Calculated properties

adlayer of cod on Al/Cu-terminated θ-CuAl2(101), 1.41 nm² cell, cod: 1,5-cyclooctadiene / RPBE//rev-vdW-DF2 (remark: not checked against measurements) / mean adsorption energy per adsorbate (negative if bound) (0.7 per nm²): 0.44 eV / mean adsorption energy per adsorbate (negative if bound) (1.4 per nm²): 0.59 eV / mean adsorption energy per adsorbate (negative if bound) (2.1 per nm²): 0.54 eV / mean adsorption energy per adsorbate (negative if bound) (2.8 per nm²): 0.74 eV / mean adsorption energy per adsorbate (negative if bound) (3.6 per nm²): 1.35 eV
gaseous 1-C6H12, name: 1-hexene / binary-encounter-Bethe (BEB) theory on G0W0 levels//ωB97X-D3(BJ) (remark: not checked against measurements) / total electron-impact ionization cross section at 70 eV: 17.0 Å² / total electron-impact ionization cross section at 100 eV: 16.5 Å² / total electron-impact ionization cross section at 200 eV: 12.9 Å² / total electron-impact ionization cross section at 500 eV: 7.50 Å² / total electron-impact ionization cross section at 1000 eV: 4.52 Å²
α-quartz SiO2 in P3221, Ga on Si's site next to S on O's site, charge 0, spin 1/2, about C1 symmetry, nucleus: S with 1 Si at 2.12 Å and 1 Ga at 2.34 Å, part of the defect and with the most spin / PBEsol on HSE06 geometries (remark: the isotropic part lacks core polarization) / isotropic ³³S hyperfine coupling a: 18.3 MHz / axial ³³S hyperfine coupling b (A∥ = a + 2b): 72.9 MHz
Ta(OH)2F3 + H2O → Ta(OH)3F2 + HF (gas-phase protonolysis) / PW6B95-D3(BJ)//ωB97X-D3(BJ) (remark: the same calculation in ωB97M-V missed its lab check on transition metals' reaction enthalpies) / reaction enthalpy at 298 K: 36.6 kJ/mol
monoclinic hafnium oxide in No. 14, Al_Hf–V_O complex, at the O site with 3 Hf neighbors (average distance 2.08 Å), spin moment 1 μB in the 0 charge state and 0 μB in the -1 charge state, with the -1 charge state in a metastable structure / DFT (r2SCAN) (remark: this method missed its lab check) / transition level above valence band (0/-1): 4.08 eV / transition level below conduction band (0/-1): 0.50 eV
CH3 on Ru(0001) with 11.8 preadsorbed O atoms per nm², 1.02 nm² of surface per periodic cell / rev-vdW-DF2 / net Bader charge on the adsorbate: -0.11 e / work function change on adsorption: -0.14 eV / highest harmonic wavenumber of the adsorbate: 3045 cm-1
near-interface V_O–N complex for La-doped HfO2/SiO2 on Si(001), d = 0.2 Å into a-HfO2 from the first SiO2/HfO2 interface (interface 2) / hybrid DFT (HSE06) (remark: one site in one model) / net spin moment (charge state 0): 1 μB / length of the N atom's shortest bond, to Si (charge state 0): 1.694 Å / intrinsic atomic orbital (IAO) charge of the N atom (charge state 0): -0.70 e / largest Hirshfeld spin of one atom, on N (charge state 0): 0.75 μB
2-atom Mn cluster on the β-Si3N4(10-10) surface terminated by 4.5 NH2 and 4.5 NH per nm², lowest-energy 3D or upright configuration / r²SCAN+rVV10 (remark: may include a change of the surface itself) / shortest Mn-Mn distance within the cluster: 2.63 Å / shortest distance to a surface N atom: 2.27 Å / net Bader charge on the cluster: 0.11 e / net Hirshfeld spin moment on the cluster: 9.8 μB / adhesion energy against the free cluster frozen in this shape (positive if bound): 1.27 eV